- surface reaction CH$_3$C(C)CHC_ads → CH$_2$C(C)CHC_ads + H_ads on single-crystal Ru(0001): optB88-vdW//rev-vdW-DF2 (remark: not checked against measurements) ΔE$_{rxn}$ (species adsorbed separately) 0.01 eV
- the reaction SiHOC(CH3)(CHC(CH3)(O))* → SiOC(CH3)(CHC(CH3)(O))* + H* on Mo(321): RPBE//rev-vdW-DF2 (remark: not checked against measurements) ΔE$_{rxn}$ (species adsorbed separately) -0.58 eV